CdHg2ZnS4 (C2); Stillinger-Weber (force field); energy relative to the I-42m ordering -1.343 meV per atom
Mg2CuGaSe4 (C2); r²SCAN; energy relative to the I-42m ordering -3.346 meV per atom
AgZn2GaS4 (Aem2); r²SCAN; energy relative to the I-42m ordering 22.72 meV per atom
As2 Sb1 Sn4 (C2); PET-OMat-S (machine-learned potential); energy relative to the I-42m ordering 16.41 meV per atom
YLu3Cu4C4 (Cmmm); HISS (remark: doubtful: it includes the strain energy of another functional's geometry); energy relative to the I-42m ordering 1.443 meV per atom
copper cadmium germanium selenide (C2); BEEF-vdW (remark: doubtful: it includes the strain energy of another functional's geometry); energy relative to the I-42m ordering 10.70 meV per atom
Cu3SbTe4 (Pmm2), Aem2 order; r²SCAN (remark: doubtful: it includes the strain energy of another functional's geometry); energy relative to the I-42m ordering 49.38 meV per atom
Ga4 Ge1 Sb2 Te1 (Fmm2), ordered variant in Fmm2; HSE06 (remark: doubtful: it includes the strain energy of another functional's geometry); energy relative to the I-42m ordering 11.59 meV per atom
Ag1 Al1 Cd2 Se4 (Amm2); LDA (remark: doubtful: it includes the strain energy of another functional's geometry); energy relative to the I-42m ordering 78.51 meV per atom
Be1 Cu2 S4 Si1 (I-4); HSE06; energy relative to the I-42m ordering -38.97 meV per atom
Al1 Cu2 Se4 Tl1 (Aem2); LDA (remark: doubtful: it includes the strain energy of another functional's geometry); energy relative to the I-42m ordering 30.11 meV per atom
Cd1 Pb1 S4 Tl2 (P4/nbm); r²SCAN; energy relative to the I-42m ordering 3.663 meV per atom